DFT results

crystal & system & functional & remark & A$_{iso}$(⁷⁵As) [MHz] & b(⁷⁵As) (anisotropic hf term, A∥ = a + 2b) [MHz] \\
\hline
gallium arsenide (GaAs) & As on the Ga site complexed with Ga on the As site, charge -1, spin 1/2, about C3v symmetry, nucleus: As with 4 Ga at 2.45 to 2.46 Å, 3.93 Å from the atom with the most spin, mean of 6 alike & PBEsol on HSE06 geometries & this charge is never the stable one; the isotropic part lacks core polarization; in a test radical the isotropic part was over 25% off the all-electron value & 74.4 & 3.07 \\